| Formula | System | Method | Remark | Out-of-plane 2D polarization (positive upward) [pC/m] | Electrostatic potential step (vacuum above minus below) [V] |
|---|---|---|---|---|---|
| α-In2Se3-type In2SeTe2 monolayer ordered Te-In-Se-In-Te upward | relaxed from a polar start, fourfold metal below and sixfold above | HSE06 on r²SCAN+rVV10 geometries | not checked against measurements | -10.14 | -1.145 |